DFT results

| formula | symmetry | case | theory | remark | result |
|---|---|---|---|---|---|
| gaseous Mg(SMe)2 | - | name: bis(methanethiolato)magnesium | ωB97X-D3(BJ) | - | distance between the central Mg atom and a coordinating S atom 2.272 angstrom; ∠S–Mg–S 179 degrees |
| neutral Mn atom interacting with a neutral Rh atom in vacuum | - | lowest-energy electronic state found | scalar-relativistic r2SCAN | - | highest occupied molecular orbital energy at a separation of 0.25 Å -1.64 eV; highest occupied molecular orbital energy at a separation of 0.3 Å -4.28 eV; highest occupied molecular orbital energy at a separation of 0.35 Å -3.88 eV; highest occupied molecular orbital energy at a separation of 0.4 Å -3.80 eV; highest occupied molecular orbital energy at a separation of 0.45 Å -4.20 eV; highest occupied molecular orbital energy at a separation of 0.5 Å -4.04 eV |
| YCoIn5 | P4/mmm, tetragonal | r²SCAN geometry | r2SCAN+SOC | - | a-axis ρ₀λ figure of merit in the constant-mean-free-path approximation 16.8 ×10⁻¹⁶ Ω m²; ρ₀λ product along c (constant mean free path approximation) 29.1 ×10⁻¹⁶ Ω m²; constant-mean-free-path ρλ (harmonic mean over the three principal axes) 19.5 ×10⁻¹⁶ Ω m² |
| free-standing (001) slab of polar orthorhombic (Pca21) HfO2 with 6 cation layers | - | polarization along the c axis, (1×2) surface cell, 1 O²⁻ added to the positive side and 1 removed from the negative side per 52 Å² | r2SCAN+rVV10 | not checked against measurements; rough, as the bare film leaves this phase | energy change relative to the bare film per pair of surface charges added (negative = favorable) 2.929 eV |
| TiN (100), bare | - | reaction WF6 → WF6* (between the inhibitors) at a full inhibitor layer of aniline (bound by aniline → C6H6N* + ½ H2; 4.5 per nm²), less one molecule per cell,, supercell area 1.78 nm², p_gas = 10 Pa | transition-state theory on rev-vdW-DF2//r2SCAN+rVV10 | not checked against measurements; from a constrained structure, not a true saddle; the adsorbed precursor is ionized, so this holds only at about one per cell; the top may be a constrained point on the way into the layer; with estimated vibrations | log10(net TOF / s⁻¹) at 250 °C, without competing reactions 2.1; log10(net TOF / s⁻¹) at 400 °C, without competing reactions 0.7; log10(net TOF / s⁻¹) at 550 °C, without competing reactions -1.7 |
| ordered Hf0.5Zr0.5O2 | Pc, monoclinic | complex formed by aluminum on the zirconium site and fluorine on the oxygen site, polar o-phase, (001) planes stacked Hf/Zr/Hf/Zr, q = 0, O site with 2 × d(Zr–O) of 2.04–2.16 Å and 1 × d(Hf–O) of 2.13 Å | r2SCAN | such values missed their lab check, which had only other elements; the frozen core may make Hf's shifts 10 to 20% too large | Hf 4f EB(defective) − EB(pristine) in the initial-state picture for an atom 3.1 Å from the defect centre 0.22 eV; Hf 4f EB(defective) − EB(pristine) in the initial-state picture for an atom 3.7 Å from the defect centre -0.24 eV |
| methylated amorphous SiO2 (a model of SiOCH), with 2.8 Si-CH3 and 1.4 OH per nm² | - | H2O adsorbed on a full inhibitor layer of acetic acid (bound by AcOH + OH* → C2H3O2* + H2O; 0.7 per nm²), 1.45 nm² cell | transition-state theory on HSE06-D3(BJ)//r2SCAN+rVV10 | r2SCAN+rVV10 missed its lab check on layers' densities and losses; one patch of a glass that a learned potential made; the slab may have a lower form | Arrhenius activation energy for molecular desorption (250 °C) 0.39 eV; common logarithm of k_des in s⁻¹ for the molecularly adsorbed species leaving intact at 150 °C 10.5; common logarithm of k_des in s⁻¹ for the molecularly adsorbed species leaving intact at 250 °C 11.4; common logarithm of k_des in s⁻¹ for the molecularly adsorbed species leaving intact at 350 °C 12.0; common logarithm of k_des in s⁻¹ for the molecularly adsorbed species leaving intact at 450 °C 12.4 |
| hydroxylated monoclinic ZrO2(-111) facet bearing 4.5 bridging OH groups per square nanometer | - | (ethylcyclopentadienyl)(pyrrolyl)ruthenium adsorbed, lateral cell area: 1.33 nm² | ωB97M-V//r2SCAN+rVV10 | not checked against measurements | molecular E_ads, negative for exothermic adsorption -1.80 eV |